Calculated properties

Calculations on the point defect Mo_Ti (q = 0) in tetragonal BiMoTi2 (space group P4/mmm) (32 atoms per supercell, pure elements as reference) with optB86b-vdW (remark: doubtful: it includes the strain energy of another functional's geometry) yield an E_f of 1.28 eV.
Calculations on tetragonal silver tantalate (AgTaO3) (space group P4/mbm) with HSE06 yield a computed E_gap of 3.19 eV.
Calculations on monoclinic MnPbBr4 (space group P2/m) with LDA yield a max. atomic spin moment ms of 4.336 Bohr magnetons.
With r2SCAN, we obtain for the point defect V_Ge (q = 0) (site 1 of 6) in triclinic Sn4Ge3 (space group P1) (28-atom simulation cell) a greatest distance moved by any host atom of 2.344 Å.
With vdW-DF2, we obtain for a (10-11) slab of trigonal plutonium sesquioxide (Pu2O3) (space group P-3m1) (8.5 Å thick) (remark: doubtful) a WF of 2.96 eV.
With PBEsol, we obtain for ZrMn6AlSn5 (space group P-6m2) an elastic stiffness coefficient c44 of 73.15 GPa, a max. atomic spin moment ms of 2.199 Bohr magnetons and a Poisson's ratio νH in the Hill approximation of 0.231.
With optPBE-vdW, we obtain for tetragonal ordered Zr0.25Ti0.75Fe (space group P4/mmm) an average DOS within approximately ±0.4 eV of the Fermi level of 0.562 states/eV per atom.
Calculations on the point defect Cu_Sn (4-fold site) in monoclinic Sn2CdMg3O6 (space group Pm) (1 out of 4) with TASK yield a net spin magnetization integrated over the cell of 1.002 Bohr magnetons and a max. atomic spin moment ms of 0.586 Bohr magnetons.